DFT results

DD-r²SCANH with spin-orbit coupling run on Cu3Rb3P2 [R-3m] finished: excess of the least direct gap over the band gap by DD-r2SCANH = 0.00 eV
DD-r²SCANH with spin-orbit coupling run on NaKAs2H4 [C2/c] finished: excess of the least direct gap over the band gap by DD-r2SCANH = 0.02 eV